According to RPBE ΔSCF on r2SCAN+rVV10 geometries, a Si atom (in CH3Cl2Si; bonded to C and 2 Cl, and to Co of the surface) of reacted SiMeCl3 (split into CH3Cl2Si (on Co and Si) and Cl (on Co and Si)) on CoSi2(111) (bare, Si-Co-Si termination) (areal coverage of 0.91 per square nanometer) (remark: not checked against measurements; other products may be lower) has a core-level Si 2p3/2 binding-energy shift (relative to Si bonded to C and 3 Cl in gaseous SiMeCl3, after adding the adsorbate-free surface's work function) of -2.87 eV.

According to r2SCAN ΔSCF on r2SCAN+rVV10 geometries, a Si atom (in ClH2Si; bonded to 2 H and Cl, and to 3 Mo of the surface) of the adsorbed product of the step SiH2Cl2 → SiH2Cl* + Cl* on pristine molybdenum (110) substrate (areal coverage of 0.89 per square nanometer) (remark: not checked against measurements; the product may have lower forms) has a Si 2p3/2 core-level shift relative to Si bonded to 2 H and 2 Cl in gas-phase SiH2Cl2 after adding the work function of the adsorbate-free surface of -3.86 eV, an initial-state contribution to the Si 2p3/2 core-level shift relative to Si bonded to 2 H and 2 Cl in gas-phase SiH2Cl2, after adding the work function of the adsorbate-free surface of -0.34 eV and a final-state (screening) part of the Si 2p3/2 shift (relative to Si bonded to 2 H and 2 Cl in gaseous SiH2Cl2, after adding the adsorbate-free surface's work function) of -3.52 eV.

According to r2SCAN ΔSCF on r2SCAN+rVV10 geometries, a Si atom (bonded to 2 H, and to 2 Ni of the surface) of intact adsorbed SiH2I2 on bare NiAl (110) substrate (areal coverage of 1.08 per square nanometer) (remark: not checked against measurements; partly dissociated, with a bond stretched by over 18%) has a Si 2p3/2 core-level shift relative to Si bonded to 2 H and 2 I in gas-phase SiH2I2 after adding the work function of the adsorbate-free surface of -3.03 eV, an initial-state contribution to the Si 2p3/2 core-level shift relative to Si bonded to 2 H and 2 I in gas-phase SiH2I2, after adding the work function of the adsorbate-free surface of -0.31 eV and a final-state (screening) part of the Si 2p3/2 shift (relative to Si bonded to 2 H and 2 I in gaseous SiH2I2, after adding the adsorbate-free surface's work function) of -2.72 eV.

At the RPBE ΔSCF on r2SCAN+rVV10 geometries level, a Si atom (bonded to 3 C and Cl) of intact adsorbed SiMe3Cl on pristine cobalt (0001) substrate (areal coverage of 1.19 per square nanometer) (remark: not checked against measurements; at best metastable, as a reacted form is lower; the hole is probably overscreened in this small cell) shows a Si 2p3/2 CLS (reference: Si bonded to 3 C and Cl in gaseous SiMe3Cl, adsorbate-free surface WF added) of -0.70 eV.

At the r2SCAN ΔSCF on r2SCAN+rVV10 geometries level, a Si atom (bonded to 3 Cl and Si, and to N of the surface) of intact adsorbed Si2Cl6 on amorphous Si3N4 with 4.3 NH2 and 4.3 NH per nm² (coverage 0.86 per nm²) (remark: not checked against measurements; one small patch, and a learned potential made the glass; the surface is metastable, as it has a lower form) shows a Si 2p3/2 CLS vs. the Si site with 3 Cl and one Si as bonded neighbors in gas-phase Si2Cl6 of -2.55 eV, an initial-state Si 2p3/2 CLS vs. Si with 3 Cl and one Si as nearest neighbors in Si2Cl6 vapor of -1.43 eV and a Si 2p3/2 final-state shift vs. Si with 3 Cl and one Si as nearest neighbors in Si2Cl6 vapor of -1.12 eV.

At the r2SCAN ΔSCF on r2SCAN+rVV10 geometries level, a Si atom (bonded to 2 N and 2 C) of intact adsorbed SiMe2(NMe2)2 on Ru(0001), with a quarter layer of O in hcp hollows (2×2) (coverage 0.99 per nm²) (remark: not checked against measurements; the hole is probably overscreened in this small cell) shows a core-level Si 2p3/2 binding-energy shift (relative to Si bonded to 2 N and 2 C in gaseous SiMe2(NMe2)2, after adding the adsorbate-free surface's work function) of 0.33 eV and a final-state (screening) part of the Si 2p3/2 shift (relative to Si bonded to 2 N and 2 C in gaseous SiMe2(NMe2)2, after adding the adsorbate-free surface's work function) of -1.54 eV.

At the PBEsol ΔSCF on r2SCAN+rVV10 geometries level, a Si atom (in H2ISi; bonded to 2 H and I, and to Si of the surface) of reacted SiH2I2 (split into H2ISi (on Si) and I (on Si)) on adsorbate-free Si(100) with buckled Si-Si dimers in a p(2×2) arrangement (areal coverage of 0.85 per square nanometer) (remark: not checked against measurements; other products may be lower; less sure, as electrons probably drifted into a level that the hole pulls down) shows a Si 2p3/2 core-level shift (CLS) referenced to Si with 2 H and 2 I neighbors in the free SiH2I2 molecule of -2.03 eV.

At the PBEsol ΔSCF on r2SCAN+rVV10 geometries level, a Si atom (in C3H9Si; bonded to 3 C, and to O of the surface) of reacted SiMe3Cl (split into C3H9Si (on O) and Cl (on Hf)) on fluorinated (001)-oriented m-HfO2 slab with 7.6 bridge-bonded F atoms per nm² (areal coverage of 0.95 per square nanometer) (remark: not checked against measurements; one of several forms of this termination; the surface is metastable, as it has a lower form; other products may be lower) shows a Si 2p3/2 CLS (ref.: Si bonded to 3 C and 1 Cl in gas-phase TMSCl) of -0.56 eV.

At the HSE06 ΔSCF on r2SCAN+rVV10 geometries level, a Si atom (bonded to 3 Cl and Si, and to O of the surface) of intact adsorbed Si2Cl6 on hydroxylated α-Al2O3(0001), with 15.3 bridging OH per nm² (coverage 0.73 per nm²) (remark: not checked against measurements; partly dissociated, with a bond stretched by over 18%; a bond of the surface opens) shows a Si 2p3/2 CLS vs. the Si site with 3 Cl and one Si as bonded neighbors in gas-phase Si2Cl6 of -2.95 eV.

According to PBEsol ΔSCF on r2SCAN+rVV10 geometries, a Si atom (in H7NSi3; bonded to 3 H and N) of reacted trisilylamine (split into H7NSi3 (on Ni and Si), H (on Si) and H (on Ni)) on clean (010)-oriented NiSi surface (Pnma convention, b shorter than a and c) (areal coverage of 0.89 per square nanometer) (remark: not checked against measurements; the thin slab distorts; the surface is metastable, as it has a lower form; other products may be lower) has a Si 2p3/2 XPS chemical shift vs. Si bonded to 3 H and N in the free SiH3(NSi2H6) molecule, corrected by adding the work function of the surface without the adsorbate of -1.23 eV.

At the PBEsol ΔSCF on r2SCAN+rVV10 geometries level, a Si atom (in a molecule with no bond to the surface; bonded to C and 3 Cl) of intact adsorbed Si(nPr)Cl3 on amorphous SiO2 with 4.1 OH groups/nm² (areal coverage of 0.69 per square nanometer) (remark: not checked against measurements; one small patch, and a learned potential made the glass; the surface is metastable, as it has a lower form) shows a core-level Si 2p3/2 binding-energy shift (relative to Si bonded to C and 3 Cl in gaseous Si(nPr)Cl3) of -0.40 eV.

According to r2SCAN ΔSCF on r2SCAN+rVV10 geometries, a Si atom (in ClHSi; bonded to H and Cl, and to O and Ir of the surface) of reacted SiH2Cl2 (split into ClHSi (on Ir and O), OH (with O from the slab, with no bond to the surface) and Cl (on Ir)) on (2×2) phase of fcc-site O on Ir(111) at 1/4 ML coverage (areal coverage of 0.98 per square nanometer) (remark: not checked against measurements; other products may be lower) has a Si 2p3/2 core-level shift relative to Si bonded to 2 H and 2 Cl in gas-phase SiH2Cl2 after adding the work function of the adsorbate-free surface of -2.76 eV, an initial-state contribution to the Si 2p3/2 core-level shift relative to Si bonded to 2 H and 2 Cl in gas-phase SiH2Cl2, after adding the work function of the adsorbate-free surface of 0.01 eV and a final-state (screening) part of the Si 2p3/2 shift (relative to Si bonded to 2 H and 2 Cl in gaseous SiH2Cl2, after adding the adsorbate-free surface's work function) of -2.77 eV.

According to RPBE ΔSCF on r2SCAN+rVV10 geometries, a Si atom (bonded to 3 N, and to 2 Rh of the surface) of intact adsorbed SiH(NMe2)3 on pristine rhodium (111) substrate (areal coverage of 1.01 per square nanometer) (remark: not checked against measurements; partly dissociated, with a bond stretched by over 18%; at best metastable, as a reacted form is lower) has a core-level Si 2p3/2 binding-energy shift (relative to Si bonded to H and 3 N in gaseous SiH(NMe2)3, after adding the adsorbate-free surface's work function) of -0.73 eV.

According to PBEsol ΔSCF on r2SCAN+rVV10 geometries, a Si atom (in C3H9Si; bonded to 3 C, and to N of the surface) of the adsorbed product of the step N-H* + SiMe3(NMe2) → N-SiMe3* + HNMe2 on NH/TiN(111) (1 ML, bulk-continuation N sites) (areal coverage of 1.08 per square nanometer) (remark: not checked against measurements; an idealized termination; the product may have lower forms; the hole is probably overscreened in this small cell) has a core-level Si 2p3/2 binding-energy shift (relative to Si bonded to N and 3 C in gaseous SiMe3(NMe2), after adding the adsorbate-free surface's work function) of -2.44 eV.

According to r2SCAN ΔSCF on r2SCAN+rVV10 geometries, a Si atom (in C5H16NSi2; bonded to N and 2 C, and to 2 W of the surface) of reacted SiMe3(NHSiMe3) (split into C5H16NSi2 (on W) and CH3 (on W)) on bare W(110) (coverage 0.88 per nm²) (remark: not checked against measurements; other products may be lower) has a core-level Si 2p3/2 binding-energy shift (relative to Si bonded to N and 3 C in gaseous SiMe3(NHSiMe3), after adding the adsorbate-free surface's work function) of -0.72 eV, an initial-state part of the Si 2p3/2 shift (relative to Si bonded to N and 3 C in gaseous SiMe3(NHSiMe3), after adding the adsorbate-free surface's work function) of 1.97 eV and a final-state (screening) part of the Si 2p3/2 shift (relative to Si bonded to N and 3 C in gaseous SiMe3(NHSiMe3), after adding the adsorbate-free surface's work function) of -2.69 eV.

According to PBEsol ΔSCF on r2SCAN+rVV10 geometries, a Si atom (bonded to 2 H and 2 Cl, and to Al of the surface) of intact adsorbed SiH2Cl2 on pristine aluminum (111) substrate (areal coverage of 0.91 per square nanometer) (remark: not checked against measurements; partly dissociated, with a bond stretched by over 18%; at best metastable, as a reacted form is lower) has a Si 2p3/2 core-level shift relative to Si bonded to 2 H and 2 Cl in gas-phase SiH2Cl2 after adding the work function of the adsorbate-free surface of -4.27 eV.

According to r2SCAN ΔSCF on r2SCAN+rVV10 geometries, a Si atom (in H2ISi; bonded to 2 H and I, and to Ge of the surface) of reacted SiH2I2 (split into H2ISi (on Ge) and I (on Ge)) on adsorbate-free Ge(100) with buckled Ge-Ge dimers in a p(2×2) arrangement (areal coverage of 0.78 per square nanometer) (remark: not checked against measurements; other products may be lower; less sure, as electrons probably drifted into a level that the hole pulls down) has a Si 2p3/2 core-level shift (CLS) referenced to Si with 2 H and 2 I neighbors in the free SiH2I2 molecule of -2.41 eV and a final-state component of the Si 2p3/2 CLS vs Si bonded to 2 H and 2 I in SiH2I2(g) of -2.14 eV.

According to r2SCAN ΔSCF on r2SCAN+rVV10 geometries, a Si atom (in SiH2; bonded to 2 H, and to 2 Si and Ti of the surface) of reacted SiH2Cl2 (split into SiH2 (on Si and Ti) and 2 × Cl (on Ti)) on bare, unpassivated (001) surface of the C54 polymorph of TiSi2 (areal coverage of 0.64 per square nanometer) (remark: not checked against measurements; the thin slab distorts; the surface is metastable, as it has a lower form; other products may be lower) has a Si 2p3/2 core-level shift relative to Si bonded to 2 H and 2 Cl in gas-phase SiH2Cl2 after adding the work function of the adsorbate-free surface of -5.69 eV, an initial-state contribution to the Si 2p3/2 core-level shift relative to Si bonded to 2 H and 2 Cl in gas-phase SiH2Cl2, after adding the work function of the adsorbate-free surface of -2.10 eV and a final-state (screening) part of the Si 2p3/2 shift (relative to Si bonded to 2 H and 2 Cl in gaseous SiH2Cl2, after adding the adsorbate-free surface's work function) of -3.59 eV.

At the RPBE ΔSCF on r2SCAN+rVV10 geometries level, a Si atom (in Cl2Si; bonded to 2 Cl, and to 2 Ru of the surface) of reacted Si2Cl6 (split into Cl3Si2 (on Ru) and 3 × Cl (on Al and Ru)) on bare RuAl (110) substrate (areal coverage of 1.00 per square nanometer) (remark: not checked against measurements; other products may be lower) shows a Si 2p3/2 core-level shift relative to Si bonded to 3 Cl and one Si in gas-phase Si2Cl6 after adding the work function of the adsorbate-free surface of -3.70 eV.

At the PBEsol ΔSCF on r2SCAN+rVV10 geometries level, a Si atom (in ClHSi; bonded to H and Cl, and to 2 O of the surface) of the adsorbed product of the step O-H* + O-SiHCl2* → (O)2SiHCl* + HCl (earlier: SiHCl3 binds at O-H and loses Cl as HCl) on amorphous InGaZnO4 with 6.9 OH groups/nm² (areal coverage of 0.86 per square nanometer) (remark: not checked against measurements; one small patch, and a learned potential made the glass; the surface is metastable, as it has a lower form; the product may have lower forms) shows a Si 2p3/2 core-level shift relative to Si bonded to H and 3 Cl in gas-phase SiHCl3 of -2.72 eV.